Computed values

crystal & symmetry & system & theory & remark & surface energy [J/m²] \\
\hline
TaSi2 & I4/mmm & (110) surface, 9.3 Å film & DFT (PBEsol) & doubtful: it includes the strain energy of another functional's geometry & 2.39 \\
InLa$_2$Ni$_2$ (100) surface & No. 127 & 11.3 Å thick film & DFT (PBEsol) & - & 1.21 \\
GaPO$_4$ (gallium orthophosphate) & No. 82 & (100) slab, 7.4 Å thick film & DFT (PBE) & doubtful: it includes the strain energy of another functional's geometry & 0.78 \\
Al$_3$AsNP (11-20) surface & No. 156 & 7.3 Å thick film & r2SCAN meta-GGA & - & 0.42 \\
orthorhombic zinc dichloride (100) surface & - & 12.8 Å thick film & TPSS & doubtful: it includes the strain energy of another functional's geometry & 0.22 \\
BiIn$_5$Sb$_4$ (11-20) surface & No. 160 & 4.6 Å thick film & SevenNet-l3i5 (machine-learned potential) & - & 0.25 \\
ZrSiO$_4$ (zirconium orthosilicate) & No. 119 & (100) slab, 9.3 Å thick film & rigid-ion Morse (force field) & - & 1.72 \\
Sb$_2$SiZn (11-20) surface & No. 156 & 4.3 Å thick film & PET-OMat-S (machine-learned potential) & - & 0.33 \\
rock-salt PbSe & Fm-3m & (001) surface, 15.6 Å film & rSCAN & - & 0.25 \\
NaPF$_6$ (sodium hexafluorophosphate) & No. 225 & (001) slab, 3.9 Å thick film & PET-MAD-S 1.6 (machine-learned potential) & - & 0.17 \\
orthorhombic PdS2 & Pbca & (010) surface, 5.6 Å film & DFT (PBE) & doubtful: it includes the strain energy of another functional's geometry & 0.32 \\
zinc-blende cadmium sulphide (110) surface & - & 4.2 Å thick film & PW91 & doubtful: it includes the strain energy of another functional's geometry & 0.37 \\
TlGaTe$_2$ (thallium gallium telluride) & No. 140 & (101) slab, 5.3 Å thick film & DFT (PBEsol) & - & 0.19 \\
GeSiW (001) surface & No. 12 & 18.3 Å thick film & PET-MAD-S 1.6 (machine-learned potential) & - & 1.33 \\
CrAs (chromium arsenide) & No. 62 & (010) slab, 3.6 Å thick film & SevenNet-0 (machine-learned potential) & - & 0.78 \\
epsilon-tantalum mononitride (10-10) surface & No. 189 & 12.0 Å thick film & PET-MAD-S 1.6 (machine-learned potential) & - & 2.86 \\